[r²SCAN] Ba4O3 in R-3m, no. 166: root-mean-square Fermi velocity = 3.70 10⁵ m/s, plasma frequency along a = 2.67 eV, plasma frequency along b = 2.67 eV, plasma frequency along c = 1.66 eV, mean plasma frequency within the layers in r2SCAN = 2.67 eV
[r²SCAN] Sr3Ir in Cmcm, no. 63: root-mean-square Fermi velocity = 3.89 10⁵ m/s, plasma frequency along a = 2.92 eV, plasma frequency along b = 2.62 eV, plasma frequency along c = 2.11 eV